First-principles data

Ba3GaSb3 (Pnma) by r²SCAN+rVV10 -> elastic constant C11 73.8 GPa, elastic constant C12 13.5 GPa, elastic constant C13 17.6 GPa, elastic constant C22 68.6 GPa, elastic constant C23 17.6 GPa, elastic constant C33 69.2 GPa
gadolinium oxyhydroxide (P21/m) by r2SCAN meta-GGA -> average Bader volume per Gd atom 14.6 Å3, average Bader volume per O atom 14.6 Å3, average Bader volume per H atom 2.7 Å3
RuPt (P4/nmm) by r2SCAN meta-GGA -> number of electrons in occupied 4d states per Ru atom 7.1, Ru 4d-band center vs. EF (occupied states) -3.21 eV, number of electrons in occupied 5d states per Pt atom 8.9, Pt 5d-band center vs. EF (occupied states) -3.68 eV
C10H12AgAsF6N4 (C2/c) by r²SCAN+rVV10 -> E_above_hull 196 meV per atom, cohesion energy 4.59 eV/atom, D_calc 2.40 g/cm3